Task: estimate the CCSD(T)//ωB97X-D3(BJ) result for vapor-phase ScH2(OH) splitting into neutral ScH2 and OH fragments (remark: not checked against measurements).
Answer: bond dissociation energy at 0 K 5.85 eV

Q: What does B2GP-PLYP-D3(BJ)//ωB97X-D3(BJ) give for the gas-phase dissociation (SiMe2OMe)2O → (CH3)2SiOSi(CH3)2OCH3 + OCH3 (parent molecule: 1,3-dimethoxytetramethyldisiloxane) (remark: not checked against measurements)?
A: The bond dissociation energy at 0 K is 5.21 eV.

Q: What does B2GP-PLYP-D3(BJ)//ωB97X-D3(BJ) give for the gas-phase dissociation AlHEt2 → AlHEt + C2H5 (remark: not checked against measurements)?
A: The bond dissociation energy at 0 K is 3.17 eV.

Q: What does r²SCAN-D4//ωB97X-D3(BJ) give for vapor-phase Nb(SiH3)Cl4 splitting into neutral NbCl4 and SiH3 fragments (remark: not checked against measurements)?
A: The bond dissociation energy at 0 K is 1.37 eV.

Q: What does B2GP-PLYP-D3(BJ)//ωB97X-D3(BJ) give for the gas-phase dissociation c-Si5H10 → H9Si5 (SMILES [SiH]1[SiH2][SiH2][SiH2][SiH2]1) + H (parent molecule: cyclopentasilane) (remark: not checked against measurements)?
A: The bond dissociation energy at 0 K is 3.54 eV.

Task: estimate the B2GP-PLYP-D3(BJ)//ωB97X-D3(BJ) result for the MoF2Cl2 + Cl channel of gas-phase MoF2Cl3 dissociation (remark: not checked against measurements).
Answer: bond dissociation energy at 0 K 2.37 eV

Task: estimate the ωB97M-V//ωB97X-D3(BJ) result for the SbFCl + F channel of gas-phase SbF2Cl dissociation (remark: not checked against measurements).
Answer: bond dissociation energy at 0 K 4.76 eV

Q: What does CCSD(T)//ωB97X-D3(BJ) give for the gas-phase dissociation Co(OMe)2 → Co(OMe) + OCH3 (remark: not checked against measurements; a ground state's spin is unsure)?
A: The bond dissociation energy at 0 K is 4.15 eV.

Task: estimate the r²SCAN-D4//ωB97X-D3(BJ) result for the gas-phase dissociation ZnCpMe → ZnCp + CH3 (remark: not checked against measurements).
Answer: bond dissociation energy at 0 K 2.85 eV

Task: estimate the ωB97M-V//ωB97X-D3(BJ) result for vapor-phase C2Cl4 splitting into two neutral CCl2 species (parent molecule: tetrachloroethylene) (remark: not checked against measurements).
Answer: bond dissociation energy at 0 K 4.84 eV

Task: estimate the B2GP-PLYP-D3(BJ)//ωB97X-D3(BJ) result for the Ga(OH2) + H channel of gas-phase GaH(OH2) dissociation (remark: not checked against measurements).
Answer: bond dissociation energy at 0 K 2.78 eV

Task: estimate the ωB97M-V//ωB97X-D3(BJ) result for the gas-phase dissociation V(iPr)Cl3 → VCl3 + iPr (remark: not checked against measurements).
Answer: bond dissociation energy at 0 K 1.54 eV

Task: estimate the ωB97M-V//ωB97X-D3(BJ) result for vapor-phase B2(OH)4 splitting into two neutral B(OH)2 species (parent molecule: tetrahydroxydiboron) (remark: not checked against measurements).
Answer: bond dissociation energy at 0 K 4.46 eV

Task: estimate the B2GP-PLYP-D3(BJ)//ωB97X-D3(BJ) result for the gas-phase dissociation WF(OH) → WF + OH (remark: not checked against measurements; a ground state's spin is unsure).
Answer: bond dissociation energy at 0 K 5.59 eV

Q: What does B2GP-PLYP-D3(BJ)//ωB97X-D3(BJ) give for the gas-phase dissociation TMDSO → (CH3)2SiHOSi(CH3)2 + H (parent molecule: 1,1,3,3-tetramethyldisiloxane) (remark: not checked against measurements)?
A: The bond dissociation energy at 0 K is 3.93 eV.

Q: What does CCSD(T)//ωB97X-D3(BJ) give for the gas-phase dissociation SnH3(tBu) → SnH2(tBu) + H (remark: not checked against measurements)?
A: The bond dissociation energy at 0 K is 3.21 eV.